DFT results

## a-SiO2 with F at an areal density of 4.1 × 10¹⁴ cm⁻², etch step (*O)SiF3 + HF(g) + NH3(g) → *OH + NH3(g) + SiF4(g) (HF breaking the last Si-O back bond, with NH3 as the proton's relay; once the site has reacted with 2 HF), reacting Si initially has nearest neighbors F at 1.56, 1.57 and 1.57 Å and O at 1.60 Å and loses its bond to the one at 1.60 Å, 1.45 nm² cell
HSE06-D3(BJ)//r2SCAN+rVV10 results
remark: not checked against measurements; a proton is already shared or passed in the adsorbed state; one patch of a glass that a learned potential made; one site of one small amorphous model; the surface is metastable, as it has a lower form
total adsorption energy of the two co-adsorbed reactants (negative for exothermic adsorption): -1.37 eV